r2SCAN+U run on dolomite-type CaCo(CO3)2 finished: constant-volume specific heat capacity at 298 K = 0.713 kJ/(kg K)
r2SCAN meta-GGA run on n = 2 Ruddlesden–Popper Sr3Ti2O7 finished: constant-volume specific heat capacity at 298 K = 0.517 kJ/(kg K)
r2SCAN meta-GGA run on monoclinic B3 H4 N1 O5 (space group #15) finished: constant-volume specific heat capacity at 298 K = 1.05 kJ/(kg K)
r2SCAN meta-GGA run on monoclinic As3 Be2 Ge2 P1 (space group #5) finished: constant-volume specific heat capacity at 298 K = 0.398 kJ/(kg K)
r2SCAN meta-GGA run on monoclinic O2 Pb2 Se1 Sr1 (space group #11) finished: constant-volume specific heat capacity at 298 K = 0.221 kJ/(kg K)
r2SCAN meta-GGA run on rhombohedral In1 Na1 S2 (space group #166) finished: constant-volume specific heat capacity at 298 K = 0.461 kJ/(kg K)
r2SCAN meta-GGA run on Yb2O2(CN2) (space group P-3m1) finished: constant-volume specific heat capacity at 298 K = 0.304 kJ/(kg K)
r2SCAN+U run on SrAgNiF6 (space group P21/c) finished: constant-volume specific heat capacity at 298 K = 0.539 kJ/(kg K)
r2SCAN+U run on rhombohedral Cr1 F3 (space group #167) finished: constant-volume specific heat capacity at 298 K = 0.722 kJ/(kg K)
r2SCAN+U run on RbCr(C2O4)2·2H2O (space group C2/m) finished: constant-volume specific heat capacity at 298 K = 0.774 kJ/(kg K)
r2SCAN+rVV10 run on ZnMoTeO6 (space group P21212) finished: constant-volume specific heat capacity at 298 K = 0.445 kJ/(kg K)
r2SCAN meta-GGA run on Tb3Si2S8I (space group C2/c) finished: constant-volume specific heat capacity at 298 K = 0.335 kJ/(kg K)